{"formula": "BiSb3S6", "case": "sheet", "xc": "PBE", "remark": "doubtful: the cells may differ in a second way, such as a distortion that only some of them made, so their differences needn't come from the stated change", "theoretical band gap [eV]": 1.56}
{"formula": "Na2CrFeF6", "sg": "C2/m", "case": "-2% biaxial strain in the (001) plane", "xc": "PBE", "longest distance from F to its first shell of neighbours [Å]": 2.328, "strain normal to the (001) plane [%]": 1.460}
{"formula": "wurtzite cadmium sulphide", "case": "biaxially strained by +1.5% in the (0001) plane, cell otherwise fixed", "xc": "HSE06", "theoretical band gap [eV]": 2.07, "experiment": "unstrained CdS (greenockite, P63mc): band gap 2.4 eV"}
{"formula": "GaAlO3", "sg": "#155", "xc": "PBEsol", "energy of formation [eV/atom]": -2.51}
{"formula": "LaYAl2O6", "sg": "#155", "case": "uniaxially strained by +2.4% along [0001], zero transverse strain", "xc": "vdW-DF-cx", "hole mass (harmonic mean over directions) [m_e]": 1.661}
{"formula": "Zn3InScO6", "sg": "#160", "xc": "PET-OMAD-S (machine-learned potential)", "volume [Å³/atom]": 12.5}
{"formula": "WSeTe", "case": "sheet", "xc": "r2SCAN", "lattice constant a [Å]": 3.433, "lattice constant b [Å]": 5.924, "mean distance to the nearest neighbour [Å]": 2.596, "height between the outermost atoms [Å]": 3.750, "shortest distance from W to its first shell of neighbours [Å]": 2.532, "longest distance from W to its first shell of neighbours [Å]": 2.725}
{"formula": "rubidium tetrachloropalladate (Rb2PdCl4)", "sg": "#123", "case": "+0.8% (001) biaxial strain", "xc": "PET-MAD-S 1.6 (machine-learned potential)", "energy relative to the unstrained cell [meV/atom]": 0.368, "mean in-plane stress, positive in tension [GPa]": 0.209}
{"formula": "Mn2AsPS6", "case": "sheet", "xc": "HSE03", "net moment [μB/atom]": 0.40}
{"formula": "CuGaO2", "sg": "R3m", "xc": "MACE-MPA-0 (machine-learned potential)", "elastic constant C44 [GPa]": 18.64}
{"formula": "ordered W0.5Mo0.5N", "sg": "#25", "xc": "RPBE", "density of states within about 0.2 eV of the Fermi level [states/eV per atom]": 0.548}
{"formula": "zinc silicon nitride (ZnSiN2)", "sg": "#156", "xc": "PBEsol", "elastic constant C13 [GPa]": 91.33, "elastic constant C33 [GPa]": 401.7, "elastic constant C44 [GPa]": 73.35}
{"formula": "Ca2Sc2CAs2", "sg": "#187", "case": "under uniaxial strain of +1.2% in the [0001] direction", "xc": "HSE06", "theoretical band gap [eV]": 0.00}
{"formula": "AgPt2BiO4", "sg": "#139", "xc": "PBEsol", "density of states within about 0.2 eV of the Fermi level [states/eV per atom]": 0.990}
{"formula": "NbWS4", "case": "sheet, under an in-plane biaxial strain of +1%", "xc": "LDA", "work function [eV]": 6.11}
{"formula": "SnSi2O6", "sg": "#5", "xc": "mBJ", "theoretical band gap [eV]": 5.32}